Al2Ba3Ge2 in Immm, no. 71, r2SCAN-relaxed structure, a < b < c; r²SCAN with spin–orbit coupling; ballistic conductance per area (across the (111) plane): 0.220 ×10¹⁵ S/m²
HgCsBr3 in Pm-3m, no. 221, r²SCAN geometry; DFT-r2SCAN (remark: without dispersion, so weakly bound layers or chains may lie too far apart); ballistic conductance per area (across the (001) plane): 0.0491 ×10¹⁵ S/m²; ballistic conductance per area (across the (110) plane): 0.0556 ×10¹⁵ S/m²; ballistic conductance per area (across the (111) plane): 0.0564 ×10¹⁵ S/m²
Tl2Rh3S2 in R-3m, no. 166, r²SCAN geometry; DFT-r2SCAN; ballistic conductance per area (across the (0001) plane): 0.397 ×10¹⁵ S/m²; ballistic conductance per area (across the (10-10) plane): 0.373 ×10¹⁵ S/m²; ballistic conductance per area (across the (11-20) plane): 0.370 ×10¹⁵ S/m²; ballistic conductance per area (across the (10-11) plane): 0.385 ×10¹⁵ S/m²
SnTiSb in Fddd, no. 70, r2SCAN-relaxed structure, a < b < c; r²SCAN with spin–orbit coupling; ballistic conductance per area (across the (001) plane): 0.273 ×10¹⁵ S/m²; ballistic conductance per area (across the (100) plane): 0.352 ×10¹⁵ S/m²; ballistic conductance per area (across the (010) plane): 0.366 ×10¹⁵ S/m²; ballistic conductance per area (across the (110) plane): 0.364 ×10¹⁵ S/m²; ballistic conductance per area (across the (101) plane): 0.350 ×10¹⁵ S/m²; ballistic conductance per area (across the (011) plane): 0.356 ×10¹⁵ S/m²
CoTaB2 in Pnma, no. 62, r2SCAN-optimized geometry with lattice parameters b < a < c; r²SCAN with spin–orbit coupling; ballistic conductance per area (across the (001) plane): 0.244 ×10¹⁵ S/m²; ballistic conductance per area (across the (100) plane): 0.207 ×10¹⁵ S/m²; ballistic conductance per area (across the (010) plane): 0.236 ×10¹⁵ S/m²; ballistic conductance per area (across the (110) plane): 0.240 ×10¹⁵ S/m²; ballistic conductance per area (across the (101) plane): 0.233 ×10¹⁵ S/m²; ballistic conductance per area (across the (011) plane): 0.242 ×10¹⁵ S/m²
LiPdIn2 in Fm-3m; RPBE (remark: not checked against measurements); ballistic conductance per area (across the (001) plane): 0.621 ×10¹⁵ S/m²; ballistic conductance per area (across the (110) plane): 0.638 ×10¹⁵ S/m²; ballistic conductance per area (across the (111) plane): 0.659 ×10¹⁵ S/m²; ballistic conductance per area (mean over all planes): 0.640 ×10¹⁵ S/m²
Rh2Si in Pnma; TASK (remark: not checked against measurements); ballistic conductance per area (across the (111) plane): 0.518 ×10¹⁵ S/m²; ballistic conductance per area (mean over all planes): 0.544 ×10¹⁵ S/m²
nickel monosilicide in Pmmn, no. 59, with lattice parameters ordered a < b; LAK (remark: not checked against measurements); ballistic conductance per area (across the (111) plane): 0.527 ×10¹⁵ S/m²; ballistic conductance per area (mean over all planes): 0.539 ×10¹⁵ S/m²